scalar-relativistic MP2 predicts that a single gas-phase pair of neutral Mg and I atoms (zero of energy at infinitely separated atoms, lowest electronic state obtained) (remark: not checked against measurements) has an interaction energy (0.2 Å apart) of 11149.0 eV, an interaction energy (0.25 Å apart) of 6880.9 eV, an interaction energy (0.3 Å apart) of 4585.2 eV, an interaction energy (0.35 Å apart) of 3196.4 eV, an interaction energy (0.4 Å apart) of 2263.9 eV and an interaction energy (0.45 Å apart) of 1638.5 eV.
PBE0-D3(BJ)//ωB97X-D3(BJ) gives Br-atom loss on electron ionization of gaseous TeBr₃ (products: TeBr₂⁺ + Br + 2 e⁻) (remark: not checked against measurements) a thermochemical threshold energy at 0 K of 9.76 eV.
r²SCAN-D4//ωB97X-D3(BJ) predicts that the gas-phase dissociative electron attachment e⁻ + MoF5(SMe) → MoF4(SMe) + F⁻ (remark: not checked against measurements) has a thermochemical threshold energy at 0 K of 0.22 eV.
hybrid DFT (HSE06) predicts that a complex of silicon on the gallium site and a nitrogen monovacancy (Si_{Ga}–V_{N}) in wurtzite gallium(III) nitride (No. 186) (spin magnetic moments of 0 and 1 μB in charge states +2 and +1, respectively) (remark: the pair isn't bound at some charges; such energies were too low in their lab check) has a vertical emission energy if radiative (electron capture at charge +2) of 0.26 eV, a vertical photoionization energy (electron release from charge +1) of 1.58 eV, a vertical emission energy if radiative (hole capture at charge +1) of 1.64 eV and a vertical photoionization energy (hole release from charge +2) of 2.96 eV.
binary-encounter-Bethe (BEB) theory on Hartree-Fock orbitals with an ωB97M-V threshold predicts that gaseous MoF5Cl (name: chloropentafluoromolybdenum) (remark: not checked against measurements; Hartree-Fock's electronic state may differ from DFT's) has a peak total electron-impact ionization cross section of 10.3 Å² and an electron energy at the peak of the ionization cross section of 112 eV.
hybrid DFT (HSE06) predicts that free-standing ML β-ZrNCl containing one Zr_Cl point defect (remark: a further charge may be stable) has a most stable charge with Fermi level in mid gap of 2 e, a highest stable charge of 2 e and a lowest stable charge of 0.00 e.
PBEsol ΔSCF on r²SCAN+rVV10 geometries predicts that an N atom (in C10H31N5Ta; bonded to H, 2 C and Ta; donating an H bond to O) of reacted Ta(NMe2)5 (turned into C10H31N5Ta (with H from the slab, on Hf and O)) on monoclinic HfO₂(1̄11) hydroxylated to 2.3 bridged and 2.3 terminal OH groups/nm² (coverage = 0.76/nm2) (remark: not checked against measurements; other products may be lower) has a core-level N 1s binding-energy shift (relative to N bonded to 2 C and Ta in gaseous Ta(NMe2)5, the mean over its unlike such atoms) of 1.59 eV.
DFT (r2SCAN) predicts that a Zn atom (bonded to 3 O; to 4 O without the defect; 2.54 Å from the defect) at an O vacancy holding one H (charge +1; as H on metal; the missing O was bonded to 1 In, 1 Ga and 2 Zn; nearest metals Ga at 1.9 Å, Zn at 2.4 Å, Zn at 2.5 Å, In at 2.8 Å and Ga at 3.3 Å) in InGaZnO₄ quenched into the amorphous state at 270 K ps⁻¹ (remark: not checked against measurements; a learned potential made the glass; without the cell's charged background, about 0.2 eV higher per unit of positive charge; with the core hole its sign may differ) has an initial-state Zn 1s binding-energy shift (relative to its element's mean in the defect-free film) of 0.28 eV and an initial-state Zn 1s binding-energy shift (relative to the same atom without the defect) of 0.91 eV.
HSE06 on r²SCAN geometries predicts that a Ga atom (neighbours O at 1.81, 1.83 and 1.88 Å; nearest metal Zn at 2.88 Å; 1.75 Å from the defect) with the most spin in its sphere at an O vacancy holding one H (charge 0; as H on metal; the missing O was bonded to 1 In, 1 Ga and 1 Zn; nearest metals Ga at 1.7 Å, In at 1.8 Å, Zn at 2.1 Å, Ga at 3.5 Å and Zn at 3.6 Å) in amorphous In-Ga-Zn oxide (In:Ga:Zn = 1:4:1) (remark: a learned potential made the glass; it may ionize in a larger cell; this form is never the stable one in HSE06) has a net s spin on the atom (in its PAW sphere) of 0.060 electrons, a net p spin on the atom (in its PAW sphere) of 0.076 electrons and a net d spin on the atom (in its PAW sphere) of 0.011 electrons.
PBEsol ΔSCF on r²SCAN+rVV10 geometries predicts that a C atom (in C4H12NSi; bonded to 3 H and C; one of 2 alike) of reacted SiH3(NEt2) (split into C4H12NSi (on Co and Si) and H (on Co and Si)) on clean CoSi₂(111) surface with Si–Co–Si trilayer termination (coverage = 0.91/nm2) (remark: not checked against measurements; other products may be lower) has a core-level C 1s binding-energy shift (relative to C bonded to 3 H and C in gaseous SiH3(NEt2), after adding the adsorbate-free surface's work function) of -0.60 eV.
r²SCAN+rVV10 gives GeH₄ on an otherwise clean Cu(111) surface (coverage 1.14 per nm², reacted: split into GeH3 (on Cu) and H (on Cu), 1 Ge-H bond opened) (remark: this method missed its lab check; other products may be lower) a reactive adsorption energy from the gas (negative if exothermic) of -1.17 eV.
r²SCAN-D4/SMD//B3LYP-D4 predicts that the aqueous oxidation of the Ga-P bond of Ga(OH)2(H2O)-PH2 (a cluster model of GaP) by Cl2 (3 further explicit waters, etchant at 1 mol/L, multistep oxidation) (remark: this method missed its lab check; the change with temperature is unreliable; rough, as its top isn't a saddle; the metal has fewer neighbors than in many solids, so may react far more easily than its film; the metal may hold too few waters; ωB97M-V's barriers on metals are below measured ones) has a log10 of the Eyring rate per bond in s⁻¹ (80 °C, 1 mol/L of etchant) of 9.6.